Simulation summary

PBEsol ΔSCF on r2SCAN+rVV10 geometries gives a surface Ge atom (bonded to 3 Ge, and to N of the adsorbate; 0.3 Å below the adsorbate-free surface's top heavy atom) beside the adsorbed product of the step SiH3(NiPr2) → SiH3* + NiPr2* on clean (100) surface of germanium with p(2×2) ordering of buckled dimers (areal coverage of 0.78 per square nanometer) (remark: its lab check passed, but had no case like this; a 3p hole stands in for the 3d one; the product may have lower forms) an EB(Ge 3d5/2) (adsorbate-free surface E_vac = 0, calibrated to one experimental line) of 34.20 eV and a ΔEB(Ge 3d5/2) relative to the substrate line of 0.38 eV.